Compound	Space group	System	Method	Remark	Static relative permittivity	expt.
Ba2CaPbTe4	P2/m	-	r²SCAN	-	18.5	-
tetragonal TiSi4C5	I-4	+3.6% biaxial strain in the (001) plane	r²SCAN	-	13.4	-
orthorhombic NaAlSTe	I212121	-	GGA-PBEsol	-	9.1	-
rhombohedral Sc2BiAsO6	R3m	-	r2SCAN+D3(BJ)	-	12.4	-
Cd2AgAlTe4	I-42m	-	GGA-PBEsol	doubtful	11.5	-
tetragonal K2MgSiS4	I-42m	-	r2SCAN+D3(BJ)-ATM	-	6.9	-
orthorhombic Mg2CdZnSe4	Amm2	-	r²SCAN	-	8.2	-
rhombohedral SrMgNH	R3m	-	GGA-PBEsol	-	17.8	-
tetragonal Cd3ZnSe4	P-4m2	-	GGA-PBEsol	doubtful	12.4	-
monoclinic CsH2P	Cm	-	GGA-PBEsol	-	9.9	-
half-Heusler ZrRhBi	-	-2% biaxial strain in the (001) plane	r²SCAN	-	23.5	-
rhombohedral InGaAl3P5	R3m	-	GGA-PBEsol	doubtful	11.5	-
cubic CsKRbIrH6	F-43m	-	r²SCAN	-	8.6	-
monoclinic LaAlSe2	P21/m	-	GGA-PBEsol	doubtful	30.8	-
triclinic Cs2Be2Br3Cl3	P1	-	GGA-PBEsol	-	5.7	-
Mg4SnSiO8	F-43m	-	GGA-PBEsol	-	9.8	-
rhombohedral RaSnF6	R-3	-	r2SCAN+D3(BJ)	-	7.8	-
monoclinic LaBiO2S	P21/m	-	r2SCAN+D4	-	23.6	-
cubic K2YO6I	Fm-3m	-	GGA-PBEsol	-	13.4	-
hexagonal barium zinc oxysulfide	P63mc	-	GGA-PBEsol	-	12.1	-
hexagonal BaMgPH	P63mc	-2% biaxial strain in the (0001) plane	r²SCAN	-	11.9	-
zinc-blende CdTe	F-43m	-	GGA-PBEsol	doubtful	12.0	static permittivity 10.2 (zincblende, 300 K)
tetragonal Al6P5As	P-4m2	-	GGA-PBEsol	-	10.7	-
tetragonal Rb2MgGeTe4	I-42m	-1.6% biaxial strain in the (100) plane	GGA-PBEsol	doubtful	10.1	-